First-principles data

VAu (P4/nmm); MACE-MPA-0 (machine-learned potential); bulk modulus 147 GPa
tetragonal VHf3C4 (I4/mmm); DFT-PBEsol; bulk modulus 257 GPa
orthorhombic AlGa4As2Sb3 (Imm2); PET-OMat-S (machine-learned potential); bulk modulus 50 GPa
hexagonal Sn2Al3RuTi3 (P-62m); DFT-PBEsol; bulk modulus 108 GPa
trigonal CoSrO6I (P312); SevenNet-l3i5 (machine-learned potential); bulk modulus 64 GPa
trigonal HfZr2Pb3O9 (P3m1); SevenNet-0+D3(BJ) (machine-learned potential); bulk modulus 127 GPa
tetragonal Ag3Y2Ba (P4/mmm); DFT-PBEsol; bulk modulus 53 GPa
tetragonal CuRuZrSc (P4mm); DFT-PBEsol; bulk modulus 133 GPa
IrCu (Pm-3m); DFT-HSE06; bulk modulus 254 GPa
trigonal Hg4Mg2STe5 (P3m1); PET-OMAD-S (machine-learned potential); bulk modulus 40 GPa
half-Heusler BiRhTi; PET-OMat-S (machine-learned potential); bulk modulus 117 GPa
orthorhombic Hg2Cd2MgSe5 (Imm2); PET-OMAD-S (machine-learned potential); bulk modulus 49 GPa
trigonal W3NbSe7Te (P3m1); rVV10; bulk modulus 49 GPa
tetragonal Al2Mg6Ba (P4/mmm); DFT-PBEsol; bulk modulus 39 GPa
tetragonal Sc2Mg2N2SO (I4/mmm); MACE-MPA-0 (machine-learned potential); bulk modulus 163 GPa
tetragonal TaNb7 (I4/mmm); DFT-PBEsol; bulk modulus 186 GPa